monoclinic Ba₂CaGeTe₄ (P2/m, monoclinic)
functional: DFT (PBEsol)
conduction-band effective mass: 0.40 mₑ